Nb + Re system (two neutral atoms in free space), lowest electronic state found, head-on collision, vs. center-of-mass energy by scalar-relativistic ωB97M-V (remark: not checked against measurements; lacks spin-orbit coupling, which matters here) => r_min(E = 1 eV) 1.670 angstrom, r_min(E = 3 eV) 1.621 angstrom, r_min(E = 10 eV) 1.512 angstrom, r_min(E = 30 eV) 1.361 angstrom, r_min(E = 100 eV) 1.149 angstrom